First-principles data

DFT (LDA) gives TiMoSn [I4/mmm] (remark: doubtful: it includes the strain energy of another functional's geometry) a ΔH_f of -0.2 eV per atom. DFT-PBEsol gives WRhPt [I4mm] a ΔH_f of -0.3 eV per atom. DFT-HSE06 predicts that Hg4PoTe3 [Pm-3m] has a ΔH_f of 0.0 eV per atom. PET-MAD-S 1.6 (machine-learned potential) predicts that ordered Sn0.4Ge0.6Te [Cm] has a ΔH_f of -0.1 eV per atom. optB88-vdW gives Ca3Pd2As4 [C2/m] (remark: doubtful: it includes the strain energy of another functional's geometry) a ΔH_f of -0.9 eV per atom. DFT-PBEsol gives YGa5Al [P4/mmm] a ΔH_f of -0.3 eV per atom. DFT-PBEsol gives SrLaAu3 [Cmcm] a ΔH_f of -0.7 eV per atom. DFT-r2SCAN gives Sr2Ag [C2/m] a ΔH_f of -0.2 eV per atom. rVV10 predicts that a sheet of In3GaTe2Se2 [Pm] (1 layer) has a ΔH_f of -0.3 eV per atom. N12 gives Pt3Ir2Co [Cmmm] a ΔH_f of 0.1 eV per atom. r2SCAN+SOC gives BaPtAuBiSb [P21/m] (remark: doubtful: it includes the strain energy of another functional's geometry) a ΔH_f of -0.7 eV per atom. DFT-HSE06 gives Sc5Ti3N8 [R-3m] a ΔH_f of -2.0 eV per atom. DFT (LDA) predicts that a two-dimensional crystal of W2MoS4Te2 [Cm] (1 monolayer) (remark: doubtful: it includes the strain energy of another functional's geometry) has a ΔH_f of -0.7 eV per atom. DFT-PBEsol predicts that BaSbO3 [R-3] has a ΔH_f of -2.2 eV per atom. BEEF-vdW gives Li4MgZnCd2As4 [I-42m] a ΔH_f of -0.5 eV per atom. MACE-MPA-0 (machine-learned potential) predicts that La4As3N [Pm-3m] has a ΔH_f of -1.3 eV per atom.